DFT results

Crystal	System	Method	Remark	Result
H abstraction from the dmbd ligand, Ru(dmbd)(CO)3* → Ru(CH3C(CH2)C(CH2)CH2)(CO)3* + H*, on CO-covered Ru(10-15) (5.9 nm⁻²)	1.69 nm² cell, dmbd: 2,3-dimethylbutadiene	harmonic transition-state theory on r2SCAN+rVV10//rev-vdW-DF2	the same calculation in rev-vdW-DF2 missed its lab check on clean surfaces' barriers; any barrier to entering the layer is left out; may be too fast, as any rise to the separated fragments isn't counted	log10 of the reactive sticking probability at 300 °C, assuming no blocking by the layer 0.0
the reaction Si2H6* → SiH3SiH2* + H* on Ir(111) precovered with 2.5 Me-amd per nm²	1.61 nm² cell, Me-amd: N,N'-dimethylacetamidinate	harmonic transition-state theory on r2SCAN+rVV10//rev-vdW-DF2	the same calculation in rev-vdW-DF2 missed its lab check on clean surfaces' barriers; the saddle is mainly another motion than the bond's breaking; further bonds break past the saddle	log10 of the reactive sticking probability at 300 °C, assuming no blocking by the layer -1.4
reaction Rh(acac)(cod)* → Rh(cyclo[CH2CH2CHCHCH2CHCHCH])(acac)* + H* on Rh(211) precovered with 5.6 Al per nm²	1.78 nm² cell, acac: acetylacetonate, cod: 1,5-cyclooctadiene	harmonic transition-state theory on r2SCAN+rVV10//rev-vdW-DF2	the same calculation in rev-vdW-DF2 missed its lab check on clean surfaces' barriers; the slab's lower magnetic state isn't used; may be too fast, as any rise to the separated fragments isn't counted	log10 of the reaction probability per gas-surface collision at 300 °C 0.0
dissociation of adsorbed MoF6 into adsorbed MoF5 and F on CO-precovered Mo(110) (10.7 CO per nm²)	1.12 nm² cell	harmonic transition-state theory on r2SCAN+rVV10//rev-vdW-DF2	the same calculation in rev-vdW-DF2 missed its lab check on clean surfaces' barriers; any barrier to entering the layer is left out; may be too fast, as any rise to the separated fragments isn't counted	log10 of the reactive sticking probability at 300 °C, assuming no blocking by the layer 0.0